When gaseous SeBr(NH2) (name: amidobromoselenium) is calculated with G0W0@ωB97X-D3(BJ)//ωB97X-D3(BJ), the negative of the energy of occupied level 7 relative to vacuum, counted from the highest, degenerate levels grouped is 17.8 eV. When gaseous Zr(OMe)4 (name: tetramethoxozirconium) is calculated with G0W0@ωB97X-D3(BJ)//ωB97X-D3(BJ) (remark: not checked against measurements), the negative of the energy of occupied level 7 relative to vacuum, counted from the highest, degenerate levels grouped is 15.3 eV, the negative of the energy of occupied level 8 relative to vacuum, counted from the highest, degenerate levels grouped is 21.6 eV, the negative of the energy of occupied level 9 relative to vacuum, counted from the highest, degenerate levels grouped is 29.7 eV and the negative of the energy of occupied level 10 relative to vacuum, counted from the highest, degenerate levels grouped is 37.2 eV. When gaseous MoCl(OMe) (name: chloro(methoxo)molybdenum) is calculated with G0W0@ωB97X-D3(BJ)//ωB97X-D3(BJ) (remark: not checked against measurements), the negative of the energy of occupied level 7 relative to vacuum, counted from the highest, degenerate levels grouped is 11.5 eV, the negative of the energy of occupied level 8 relative to vacuum, counted from the highest, degenerate levels grouped is 11.8 eV, the negative of the energy of occupied level 9 relative to vacuum, counted from the highest, degenerate levels grouped is 12.1 eV, the negative of the energy of occupied level 10 relative to vacuum, counted from the highest, degenerate levels grouped is 12.3 eV, the negative of the energy of occupied level 11 relative to vacuum, counted from the highest, degenerate levels grouped is 12.7 eV and the negative of the energy of occupied level 12 relative to vacuum, counted from the highest, degenerate levels grouped is 15.5 eV. We ran G0W0@ωB97X-D3(BJ)//ωB97X-D3(BJ) on gaseous TiO(OH) (name: hydroxooxotitanium) (remark: not checked against measurements) and found that its negative of the energy of occupied level 7 relative to vacuum, counted from the highest, degenerate levels grouped is 29.5 eV.